Computed values

* Lu4 Os1 [I4/mmm]: DFT (PBEsol) calculated band gap 0.0 eV
* K1 P4 Pd3 [P6/mmm]: r2SCAN meta-GGA net magnetic moment 0.0 μB per atom
* NaPbAs [P63mc]: r2SCAN meta-GGA hole mass in the heaviest direction 1.92 mₑ, density-of-states mass of the holes 2.34 mₑ, holes' distance to the next band at their edge 0.71 eV, holes' least distance to the next band, among the states near their edge 0.31 eV, complexity factor of the holes 12.2
* LuTeI [Pmmn]: r2SCAN meta-GGA electronic permittivity 6.00
* I1 In1 S1 [Pmmn]: DD-RSH-CAM with spin-orbit coupling calculated excess of the least direct gap over the band gap by DD-RSH-CAM 0.08 eV
* alpha-BiF3: G0W0 with spin-orbit coupling calculated band gap 5.6 eV
* Cu1 Te2 Y1 [P3m1], temperature: 600, bands: hse06, doping: 20: Boltzmann transport at a constant relaxation time (r2SCAN's bands fitted to HSE06's, with spin-orbit coupling) Seebeck coefficient with 10²⁰ electrons per cm³ at 600 K from the bands alone -286 μV/K, conductivity mass with 10²⁰ electrons per cm³ at 600 K 0.58 mₑ, complexity factor with 10²⁰ electrons per cm³ at 600 K 7.0, peak power factor with electrons at 600 K for 10 fs 65.4 μW/(cm K²), peak power factor with electrons at 600 K for 10 fs along the best axis 97.6 μW/(cm K²), ratio of the best axis's peak power factor with electrons at 600 K to the worst axis's at that doping 34.7
* Cu1 Li1 P2 Th1 [P3m1]: r2SCAN meta-GGA density 6.38 g/cm³, cohesive energy 4.67 eV/atom
* Bi2 Se3 [Immm]: r2SCAN+rVV10 lowest optical vibration -28 cm⁻¹, highest vibration at Γ, with the longitudinal shift 179 cm⁻¹
* Hg1 In4 Pd5 [P4/mmm]: r2SCAN meta-GGA density 11.34 g/cm³, energy above competing phases 23 meV/atom, cohesive energy 3.56 eV/atom, states at Fermi level 0.32 per eV per atom
* Ca1 Ge1 Ni1 [Pnma]: r2SCAN meta-GGA volume 18 Å³ per atom
* MgCd3Se4 [P-43m]: r2SCAN+rVV10 with independent particles and r2SCAN+rVV10's gap electronic permittivity by independent particles 6.02, spread of the onset of absorption between polarisations 0.00 eV
* Cu1 S2 Sc1 [P3m1], temperature: 300: Boltzmann equation in r2SCAN mean lattice thermal conductivity at 300 K by the Boltzmann equation in r2SCAN 4.42 W/(m K), share of the lattice thermal conductivity that is tunnelling between modes at 300 K by the Boltzmann equation in r2SCAN 4 %
* P1 Pd1 S1 [P2/c], temperature: 300: Boltzmann equation in PET-MAD, on a structure that the potential relaxed and DFT didn't share of the lattice thermal conductivity that is tunnelling between modes at 300 K by the Boltzmann equation in a learned potential 0.0 %, share of the heat-carrying phonons' scattering that is by four-phonon collisions at 300 K by the Boltzmann equation in a learned potential 5 %, free path beyond which half of the heat is carried at 300 K by the Boltzmann equation in a learned potential 140.3 nm
* Ba2 H1 K1 O6 W1 [P1]: r2SCAN meta-GGA density 5.79 g/cm³, cohesive energy 5.44 eV/atom
* Br1 Cl1 Sr1 [Pnma], temperature: 300: Boltzmann equation in PET-MAD, on a structure that the potential relaxed and DFT didn't mean lattice thermal conductivity at 300 K by the Boltzmann equation in a learned potential 1.06 W/(m K), lattice thermal conductivity in its best direction at 300 K by the Boltzmann equation in a learned potential 1.12 W/(m K), lattice thermal conductivity in its worst direction at 300 K by the Boltzmann equation in a learned potential 0.97 W/(m K), ratio of the best direction's lattice thermal conductivity to the worst's at 300 K by the Boltzmann equation in a learned potential 1.15, mean lattice thermal conductivity with one isotope of each element at 300 K by the Boltzmann equation in a learned potential 1.07 W/(m K), mean width of the phonons, as a share of their frequency, at 300 K by the Boltzmann equation in a learned potential 3.7 %
* Bi1 S2 Tl1 [R3m]: optB86b-vdW density 7.29 g/cm³
* Na8 S9 Sb2 [P-3m1]: r2SCAN meta-GGA formation energy -0.9 eV per atom
* Br1 Sn1 Te1 Tl1 [R3m]: r2SCAN+rVV10 volume 34 Å³ per atom
* Al1 Ba6 Si5 [Amm2]: r2SCAN meta-GGA formation energy -0.5 eV per atom
* MgAu2F12 [P-4m2]: r2SCAN+rVV10 density 4.76 g/cm³, energy above competing phases 141 meV/atom, cohesive energy 2.81 eV/atom
* C2 Ca1 N2 S2 [P-4m2]: r2SCAN meta-GGA density 2.01 g/cm³, energy above competing phases 280 meV/atom, cohesive energy 5.11 eV/atom
* Cd3 K1 Li1 O4 [Cm]: a calculation of effective masses (r2SCAN on HSE06's structure, without spin-orbit coupling) distance from the holes' edge to the other spin's 0.00 eV, mean mass of the heavier carrier in r2SCAN 3.04 mₑ
* Cl6 La1 Pb1 Tl1 [P-6]: HSE06 hybrid DFT calculated least direct gap 4.18 eV
* Li2Al [Cmcm]: r2SCAN+rVV10 spin polarisation of the current, negative for the minority spin 0.0 %, root-mean-square Fermi velocity 8.75 10⁵ m/s, lowest plasma frequency of any direction 4.62 eV, resistivity times mean free path 15.9 10⁻¹⁶ Ω m², resistivity times mean free path, along the best axis 12.6 10⁻¹⁶ Ω m², resistivity times mean free path, along the worst axis 20.6 10⁻¹⁶ Ω m²
* N1 Na1 Yb3 [P63/mmc]: r2SCAN+rVV10 (remark: the magnetic order is undecided) net magnetic moment 0.1 μB per atom
* B5 Be1 Lu3 [P-62m]: r2SCAN meta-GGA density 9.25 g/cm³, energy above competing phases 48 meV/atom, cohesive energy 5.92 eV/atom, states at Fermi level 0.30 per eV per atom
* LiTaN2 [P63/mmc]: r2SCAN+rVV10 formation energy -1.2 eV per atom
* ordered In0.5Ga0.5Cl2 [Pnna]: r2SCAN+rVV10 formation energy -1.3 eV per atom
* Cu9P [Cmmm]: r2SCAN meta-GGA formation energy 0.0 eV per atom
* C2 Nb1 Ti1 [R-3m]: r2SCAN meta-GGA density 6.39 g/cm³, energy above competing phases 0 meV/atom, cohesive energy 7.43 eV/atom, states at Fermi level 0.30 per eV per atom
* LaPd3Si2 [P6/mmm]: r2SCAN meta-GGA highest vibration at Γ, without the longitudinal shift 335 cm⁻¹, lowest optical vibration 35 cm⁻¹, frequency of La in step with its own copies 86 cm⁻¹